* Ag1 Ga1 Hg2 S4 (I-42m): LDA mean atomic volume 22.6 Å3/atom
* Bi2 P2 Ti1 Zr3 (P3m1): r²SCAN mean atomic volume 21.2 Å3/atom
* Ga2AsBi (R3m): LDA mean atomic volume 26.3 Å3/atom
* ZrMoRu (I4mm): r2SCAN+SOC mean atomic volume 16.9 Å3/atom